Simulation summary

Crystal & Case & Theory & Remark & First-neighbour distance of the Ir atom [angstrom] \\
\hline
an extra Ir atom in amorphous La2O3 & charge +2, mean over cells' lowest sites & r2SCAN & this method missed its lab check; a learned potential made the glass & 1.96 \\